Simulation summary

At the r2SCAN+rVV10 level, a free-standing (001) slab of polar orthorhombic (Pca21) ZrO₂ with 6 cation layers (polar axis c, with 4 H2O taken up on each face per 27 Å² cell, faces named by its polarization as cut) (remark: not checked against measurements) shows an energy of the crystal that it was cut from relative to the bulk monoclinic (P21/c) phase of 34.8 meV per cation. At the ωB97M-V/C-PCM//B3LYP-D4 level, the Si–H bond-breaking reaction of SiHF₂-H with HF in water (3 further explicit waters, etchant at 1 mol/L, associative path) (remark: this method missed its lab check) shows a Gibbs energy barrier at 25 °C (largest rise from the reactants or any minimum reached first) of 61.2 kJ/mol and a log10 of the Eyring rate per bond in s⁻¹ (25 °C, 1 mol/L of etchant) of 2.1. According to LAK on r2SCAN geometries, a Zn atom (bonded to 4 O; 3.24 Å from the defect) at interstitial H (charge +1; as a hydroxyl; nearest metals Zn at 2.5 Å, In at 2.6 Å, Zn at 2.6 Å, Ga at 2.7 Å and Zn at 2.9 Å) in amorphous InGaZnO4 of low density (5.53 g/cm³) (remark: such values missed their lab check; a learned potential made the glass; the structure isn't a minimum in HSE06; includes a lasting rearrangement of the glass) has a quadrupole coupling C_Q of ⁶⁷Zn of 20.5 MHz. At the rev-vdW-DF2 level, Zn_Al in Al₃Ta(110) (Al termination, depth 4.0 Å) (remark: this method missed its lab check on pure metals) shows a substitution energy (Zn taken from solid Zn, Al returned to solid Al) of 0.32 eV. According to r2SCAN+rVV10, monoclinic P21/c ZrO₂ with 6.25% cation-site Sc doping and 1.56% of O sites vacant for charge compensation (clamped to the polar phase's (001) plane at +1% biaxial strain, in its own lowest orientation, one quasi-random Zr30Sc2O63 cell) (remark: not checked against measurements) has a shortest edge of the pseudocubic cell of 5.111 Å, a middle edge of the pseudocubic cell of 5.246 Å and a longest edge of the pseudocubic cell of 5.313 Å. According to RPBE, C solute atom at the Σ9 (114) symmetric tilt grain boundary about the [11̄0] axis in body-centred cubic W (one solute atom per 0.85 nm²) (remark: the same calculation in r2SCAN missed its lab check) has a segregation energy from an interstitial site in bulk W (negative if bound) (most stable site) of -2.90 eV. According to harmonic transition-state theory on r2SCAN+rVV10//rev-vdW-DF2, the reaction Mo(CH2CHCH2)Cp(CO)2* + O* → Mo(cyclo[CCHCHCHCH])(CH2CHCH2)(CO)2* + OH* on Mo(110) (remark: the same calculation in rev-vdW-DF2 missed its lab check on barriers) has a log10 of the forward rate constant in s⁻¹ (200 °C, per site at unit coverages) of -4.9, a log10 of the forward rate constant in s⁻¹ (300 °C, per site at unit coverages) of -1.9, a log10 of the forward rate constant in s⁻¹ (400 °C, per site at unit coverages) of 0.3 and a log10 of the backward rate constant in s⁻¹ (300 °C, per site at unit coverages) of 0.8. At the PBE0-D3(BJ)//ωB97X-D3(BJ) level, gas-phase SnHBr₃ fragmenting into SnBr₃ and atomic hydrogen (remark: not checked against measurements) shows a bond dissociation energy at 0 K of 2.66 eV. According to RPBE, V_Zr on the Si/Zr-terminated (111) surface of CrB-type ZrSi (ideal cut, lowest-energy termination) (remark: the same calculation in r2SCAN missed its lab check on pure metals' adatoms; the path runs obliquely to this direction) has a migration barrier (along [1-10]) of 2.51 eV, an activation energy of diffusion, formation plus migration (along [1-10], stoichiometric crystal at 300 °C) of 3.64 eV, a migration barrier (across [1-10]) of 2.51 eV and an activation energy of diffusion, formation plus migration (across [1-10], stoichiometric crystal at 300 °C) of 3.64 eV. At the r2SCAN level, an interstitial H atom in WSi₂ in No. 139 (remark: not checked against measurements) shows a formation energy relative to that of H's most stable site (extreme W-rich limit, where a native defect costs no energy) of 1.48 eV, a formation energy relative to that of H's most stable site (extreme Si-rich limit, where a native defect costs no energy) of 0.77 eV and a formation energy relative to that of H's most stable site (chemical potentials midway between their two extremes) of 0.10 eV. At the r2SCAN+rVV10 on rescaled r2SCAN geometries level, an interstitial Cl atom in Al₂Cu in No. 140 (most stable site, Cl next to 4 Al, Cl taken from Cl2 gas) (remark: not checked against measurements) shows a solution energy (without zero-point energy) of 1.09 eV and a solution energy (with zero-point energy from r2SCAN) of 1.12 eV. At the ωB97M-V//ωB97X-D3(BJ) level, anion dissociation (SeO₂F₂⁻ → SeO₂F⁻ + F, gas phase) (remark: not checked against measurements) shows a dissociation energy at 0 K of 1.85 eV. According to r2SCAN with semicore states, an O atom (bonded to 2 Ga and 1 Zn at 1.82 to 2.05 Å) (the higher in coupling of 2 such) in a-GaZnO (Ga:Zn = 5:1) (defect-free, quenched sample 2) (remark: such values missed their lab check; a learned potential made the glass) has a quadrupole coupling C_Q of ¹⁷O of 6.07 MHz. At the r2SCAN+rVV10 with HSE06 band edges level, a Ru atom occupying a Cd lattice site in wurtzite CdS (remark: such peaks were too low in GaN) shows an emission peak if radiative (electron capture at charge +2) of 1.00 eV. According to DD-PBE0 on HSE06 geometries, an interstitial C atom in β-Si₃N₄ (charge +1, spin 1/2, about C1 symmetry, nucleus: N with 1 C at 1.36 Å and 2 Si at 1.72 Å, 1.36 Å from the atom with the most spin) has an isotropic ¹⁴N hyperfine coupling a of -3.08 MHz, an axial ¹⁴N hyperfine coupling b (A∥ = a + 2b) of 3.69 MHz, a quadrupole coupling eQVzz/h of ¹⁴N of -3.57 MHz and a net spin on the atom (in its Voronoi cell) of 0.053 electrons. According to HSE06, NiYC₂ in No. 38 (r2SCAN structure, axes a < b < c) (remark: the lattice has imaginary phonons at 295 K in one or more functionals) has a product ρλ of resistivity and mean free path (constant mean free path, along a) of 10.0 ×10⁻¹⁶ Ω m², a product ρλ of resistivity and mean free path (constant mean free path, along b) of 34.8 ×10⁻¹⁶ Ω m², a product ρλ of resistivity and mean free path (constant mean free path, along c) of 104 ×10⁻¹⁶ Ω m² and a product ρλ of resistivity and mean free path (constant mean free path, from the conductivity's mean over directions) of 21.7 ×10⁻¹⁶ Ω m². At the RPBE level, a S substitutional in Ag (remark: the same calculation in PBEsol missed its lab check) shows a relaxation volume of 0.5 Å³, a slope of the formation energy with tensile biaxial strain in the (111) plane of -3 meV/% and a slope of the formation energy with tensile strain under uniaxial stress along [100] of 0 meV/%. At the PBE0-D3(BJ) on r2SCAN+rVV10 geometries level, the reaction Si-N + H2O → Si-OH + H-N of one molecule with one Si-N bond in hydrogenated amorphous silicon carbonitride (SiCN:H) with 39% H (modelled as Si36N22C28H54) (at one 1.77 Å bond picked for a low transition state, with the attacked Si bonded to 2 N and 2 C, and the leaving N to 1 H and 2 Si at angles of 116° and 118° to the bond) (remark: barely checked against measurements; the glass is a bond-switching model; probably about 0.2 eV too low, to judge by coupled cluster on molecules; leaves out any barrier to the bond's final parting) shows a transition-state energy (relative to the free gas and the empty glass) of 0.41 eV and an activation barrier (from the molecule's lowest state beside the bond) of 0.82 eV. At the r2SCAN+rVV10 level, Mo(C6H6)2 adsorbed on Si(100)-(2×1), with one H on each dimer atom (coverage 0.85 per nm², intact) (remark: not checked against measurements; the gap nearly closes, so it's sensitive to the cell and method) shows an adsorption energy (negative if bound) of -0.59 eV. According to r2SCAN, Ti hopping between interstitial positions in W₂C in No. 162 has a Bader charge of Ti (at the transition state) of 1.09 e, a magnetic moment of Ti (at the transition state) of 0.0 μB, a relaxation volume (at the transition state) of 17.3 Å³, a shortest Ti-C distance (at the transition state) of 2.18 Å and a shortest Ti-W distance (at the transition state) of 2.41 Å. At the ωB97M-V//ωB97X-D3(BJ) level, gaseous Fe(C6H6) (name: (benzene)iron) (remark: spin-contaminated) shows a ground-state spin multiplicity of 3. According to rev-vdW-DF2, NH₃* → NH₂* + H* on acac-precovered Ru(0001) (2.5 acac/nm²) (1.59 nm² cell, acac: acetylacetonate) (remark: the barrier may be too high, as the path starts above the reactants' lowest state) has a N-H distance in the transition state (breaking bond) of 1.42 Å, a magnitude of the transition state's imaginary frequency (rigid slab) of 1263 cm-1, a net Bader charge on the adsorbate in the transition state of -0.17 e and a zero-point correction to the forward barrier of -0.25 eV. According to r2SCAN, a Zn atom (bonded to 4 O; to 5 O without the defect; 2.92 Å from the defect) at interstitial H (charge -1; as a hydroxyl; nearest metals Ga at 2.6 Å, In at 2.7 Å, In at 2.8 Å, In at 2.9 Å and Zn at 2.9 Å) in a-InGaZnO (In:Ga:Zn = 1:4:1) (remark: not checked against measurements; a learned potential made the glass; metals trap two of the electrons, and in HSE06 such forms are almost never as stable as charge +1; includes a lasting rearrangement of the glass; without the cell's charged background, about 0.2 eV higher per unit of positive charge; with the core hole its sign may differ) has an initial-state Zn 1s binding-energy shift (relative to its element's mean in the defect-free film) of -0.21 eV and an initial-state Zn 1s binding-energy shift (relative to the same atom without the defect) of -0.29 eV. At the ωB97X-D3(BJ) level, gaseous TaF4(NHMe)⁻ (doublet, anion of: tetrafluoro(methylamido)tantalum) shows a shortest Ta-F distance (center to ligand) of 1.930 Å, a longest Ta-F distance (center to ligand) of 2.004 Å, a Ta-N distance of 1.984 Å, a smallest F-Ta-F angle of 88 degrees, a largest F-Ta-F angle of 178 degrees and a smallest F-Ta-N angle of 84 degrees. According to transition-state theory on r2SCAN+rVV10, the reaction O-H* + MoCl5 → O-MoCl4* + HCl at a full inhibitor layer of trimethoxy(propyl)silane (bound by Si(nPr)(OMe)3 + H* → SiC5H13O2* + CH4O; 2.8 per nm²), less one molecule per cell, on amorphous SiO2 with 4.1 OH per nm² (1.45 nm² cell, gas at 10 Pa) (remark: not checked against measurements; one patch of a glass that a learned potential made; the slab has a lower form; with estimated vibrations) has a log10 of the rate constant of desorption of the gaseous product in s⁻¹ (400 °C) of 12.7 and a log10 of the reaction probability per collision (400 °C) of -4.2. At the r2SCAN-D4//ωB97X-D3(BJ) level, vapor-phase NiCl₂(OH₂) splitting into neutral NiCl₂ and H₂O fragments (remark: not checked against measurements) shows a bond dissociation energy at 0 K of 0.73 eV. According to transition-state theory on r2SCAN+rVV10, the reaction Si-O + NH3 → Si-NH2 + H-O of one molecule with one Si-O bond in H-free a-SiO_xC_y with 9 at.% C (cell composition Si₄₂C₁₀O₆₄) (at one 1.66 Å bond picked as typical, with the attacked Si bonded to 3 O and 1 C, and the leaving O to 2 Si at an angle of 129° to the bond) (remark: not checked against measurements; the glass is a bond-switching model; other bonds change too; may be several orders of magnitude too high; includes the molecule's move from another atom, where it may react more easily; no tunnelling or back reaction) has a log10 of the rate constant in s⁻¹ (once the molecule is beside the bond, 25 °C) of -21.5. At the HSE06 on r2SCAN+rVV10 geometries level, a free-standing (010) film of 6 cation layers cut from polar orthorhombic (Pca21) HfO2 (polar axis c, with 2 NH3 taken up on each face per 26 Å² cell) (remark: not checked against measurements; sensitive to the arrangement of H) shows a magnitude of the difference between its faces' vacuum levels of 0.01 eV and a change in ionisation energy from the bare film (from the bulk band edge, mean of both faces) of -2.60 eV. According to DD-PBE0, the N_O defect in a-In-Ga-Zn-O with a cation ratio of In:Ga:Zn = 5:1:6 (at an O site originally bonded to In at 2.03 Å, Zn at 2.05 Å, In at 2.09 Å, Zn at 2.44 Å) (remark: a learned potential made the glass; not checked against measurements, and a related check on crystals missed; a single hole may be bound too weakly; one site in one model) has a transition level below conduction band (+1/0) of 0.45 eV, a transition level below conduction band (0/-1) of 0.81 eV, a transition level above valence band (+1/0) of 2.50 eV and a transition level above valence band (0/-1) of 2.14 eV. At the DD-r2SCAN level, interstitial Ir in wurtzite GaN in P63mc (in its lowest form at each charge) (remark: not checked against measurements) shows a transition level above valence band (+3/+1) of 1.39 eV, a pressure coefficient of the transition level's height above the valence band (+3/+1) of 18 meV/GPa and a pressure coefficient of the transition level's depth below the conduction band (+3/+1) of 20 meV/GPa. According to B3LYP-D4/C-PCM, the second intermediate in the aqueous cleavage of the Si-Si bond of SiF2-Si on an edge of a ten-atom cage cut from silicon and capped with H, as on a (100) face (a cluster model of silicon) by F⁻ (3 further explicit waters, etchant at 1 mol/L, associative path; at this point: with the bond broken and a new group on the center) has a Si-Si distance (bond to the leaving group) of 4.306 Å, a Si-O distance (new bond) of 1.869 Å and an angle between the new bond and the bond to the leaving group of 43 degrees. At the BEEF-vdW on rescaled rev-vdW-DF2 geometries level, Ru_Si in CoSi₂(111) (Si termination, depth 4.5 Å) (remark: the same calculation in rev-vdW-DF2 missed its lab check on pure metals; the thin clean slab is slightly more stable with its upper planes slid) shows a substitution energy (Ru taken from solid Ru, Si returned to solid Si) of 0.36 eV and a segregation energy (from the like site 6.1 Å deep, negative if this site is favored) of -0.01 eV.